DFT results

| Formula | Symmetry | Case | Functional | Remark | Surface energy [J m⁻²] |
|---|---|---|---|---|---|
| Cs2NaFeH6 | P-3m1 | (11-20) surface, 9.2 Å film | PET-OMat-S (machine-learned potential) | - | 0.20 |
| Zr2RuPd | P4/mmm | (110) surface, 4.6 Å film | DFT-PBEsol | - | 1.62 |
| MoNiCu(11$\bar{2}$0) surface | P$\bar{6}$m2 | d$_{slab}$ = 10.2 Å | SevenNet-0 (machine-learned potential) | - | 1.83 |
| SrSiV$_{2}$O$_{8}$(10$\bar{1}$0) surface | P$\bar{3}$ | d$_{slab}$ = 4.6 Å | DFT-PBEsol | - | 0.80 |
| MgLa$_{2}$Cu$_{2}$(101) surface | P4/mbm | d$_{slab}$ = 7.0 Å | SevenNet-0 (machine-learned potential) | - | 0.76 |
| Th2Pd2In | P4/mbm | (100) surface, 3.9 Å film | BEEF-vdW | doubtful: it includes the strain energy of another functional's geometry | 1.43 |
| Cu6Zn5Ge | P2/m | (001) surface, 12.7 Å film | vdW-DF3-opt1 | doubtful: it includes the strain energy of another functional's geometry | 1.28 |
| TiPdNiAu(100) surface | I$\bar{4}$m2 | d$_{slab}$ = 9.6 Å | r2SCAN+rVV10 | - | 2.42 |
| MoZnInF6 | P312 | (11-20) surface, 11.0 Å film | DFT-PBEsol | - | 0.48 |
| Ti$_{2}$Te(001) surface | I4/mmm | d$_{slab}$ = 13.1 Å | r2SCAN+SOC | doubtful: it includes the strain energy of another functional's geometry | 2.36 |
| MgTi$_{4}$InN$_{2}$(11$\bar{2}$0) surface | P$\bar{6}$m2 | d$_{slab}$ = 6.1 Å | DFT-PBEsol | - | 2.05 |
| Sc$_{5}$AsSe$_{5}$(100) surface | C2/m | d$_{slab}$ = 11.4 Å | DFT-HSE06 | doubtful: it includes the strain energy of another functional's geometry | 1.30 |